DFT results

Zn2GaAl3O8 (Cm) by r2SCAN meta-GGA => density 4.886 g/cm³, mean distance to the nearest neighbour 1.897 Å, lattice constant a 17.08 Å, lattice constant b 3.072 Å, lattice constant c 5.332 Å, β of the conventional cell 95.92 °
BeCd2Te2Se (Cm) by DFT (PBEsol) => density 5.612 g/cm³, mean distance to the nearest neighbour 2.539 Å, lattice constant a 22.59 Å, lattice constant b 4.271 Å, lattice constant c 7.367 Å, β of the conventional cell 108.9 °
CsRbHgTe (P4222) by HSE06 hybrid DFT => density 5.152 g/cm³, mean distance to the nearest neighbour 3.796 Å, lattice constant a 8.887 Å, lattice constant c 8.923 Å
PtSn$_{2}$TaS$_{8}$ (#156) by r2SCAN+rVV10 => density 5.690 g/cm³, mean distance to the nearest neighbour 2.497 Å, lattice constant a 3.560 Å, lattice constant c 23.13 Å, mean distance from the S site to its 3 nearest neighbours 2.497 Å
BiSb$_{3}$Se$_{3}$ (#166) by r2SCAN+D3(BJ) => density 6.638 g/cm³, mean distance to the nearest neighbour 2.869 Å, lattice constant a 4.159 Å, lattice constant c 81.28 Å, mean distance from the Se site to its first shell of neighbours 2.938 Å
HgMn6Te7 (I-4m2) by r2SCAN meta-GGA => density 5.144 g/cm³, mean distance to the nearest neighbour 2.764 Å, lattice constant a 4.535 Å, lattice constant c 44.69 Å, mean distance from the Mn site to its 4 nearest neighbours 2.762 Å
Ca2ScBiSn2O9 (Cmmm) by r2SCAN meta-GGA => density 5.995 g/cm³, mean distance to the nearest neighbour 2.124 Å, lattice constant a 5.679 Å, lattice constant b 17.25 Å, lattice constant c 4.046 Å, mean distance from the Ca site to its 12 nearest neighbours 2.869 Å
InPt$_{2}$Zr (#131) by r2SCAN meta-GGA => density 13.41 g/cm³, mean distance to the nearest neighbour 2.842 Å, lattice constant a 6.682 Å, lattice constant c 6.614 Å